Computed values

| Compound | Case | Method | Remark | Result |
|---|---|---|---|---|
| Ta at the Σ13 symmetric tilt grain boundary of bcc Mo with boundary plane (510) and tilt axis [001] | one solute atom per 0.76 nm² | RPBE | only its sign in r2SCAN was checked against measurements | change in ideal work of separation per segregant atom, Rice-Wang thermodynamic model, segregant remaining at its as-fractured site (negative if embrittling) 0.63 eV |
| gold at the Σ9 (221)[1-10] symmetric tilt grain boundary in fcc copper | one solute atom per 0.77 nm² | DFT-r2SCAN | only its sign was checked against measurements | Rice-Wang change in work of separation per solute atom, solute at its most stable site on either fracture surface (negative if embrittling) -0.45 eV; ΔW_sep (solute at its lowest-energy fracture-surface site) -0.09 J m⁻² |